First-principles data

[MS-PBEl] cubic RuZn in Pm-3m (remark: doubtful): net moment = 0.50 μB per atom
[AM05+SOC] orthorhombic UWB4 in Cmmm (remark: doubtful): net moment = 0.01 μB per atom
[WC] trigonal Pt2Co5Ni3 in P3m1: net moment = 1.15 μB per atom
[PBEsol+SOC] monoclinic ruthenium triiodide in C2/m: net moment = 0.01 μB per atom
[hybrid DFT (HSE06)] tetragonal Ni12In3Sn in P4/mmm: net moment = 0.36 μB per atom
[hybrid DFT (HSE06)] monoclinic Ca2RuIrO6 in C2/m (remark: doubtful): net moment = 0.10 μB per atom
[DFT (r2SCAN)] tetragonal Ba2CoPtN in P4/mmm, at a pressure of 2 GPa: net moment = 0.00 μB per atom
[DFT (PBEsol)] tetragonal Sr3NiN2O in P4/mmm, in the unit cell of Ba3NiN2O: net moment = 0.28 μB per atom
[hybrid DFT (HSE06)] Y2Mo2O7 pyrochlore, uniaxially strained by +0.8% along [001]: net moment = 0.36 μB per atom
[DFT (PBEsol)] TiMnTe8 in P422: net moment = 0.20 μB per atom
[DFT (LDA)] tetragonal FePd7 in I4/mmm: net moment = 0.00 μB per atom
[DFT (r2SCAN)] cubic perovskite barium nickel trioxide in Pm-3m, in the unit cell of SrNiO3 (remark: doubtful): net moment = 0.27 μB per atom
[hybrid DFT (HSE06)] tetragonal Cs2Eu2PAs in P4mm: net moment = 2.33 μB per atom
[r2SCAN+SOC] tetragonal FePt6Zn in P4/mmm: net moment = 0.56 μB per atom
[DFT (LDA)] cubic MnRhCoSi in F-43m, -3% (001) biaxial strain, out-of-plane dimension fixed: net moment = 1.21 μB per atom
[DFT (PBEsol)] tetragonal FePd2Cu in I4/mmm, spin spiral, turn angle 90°: net moment = 0.00 μB per atom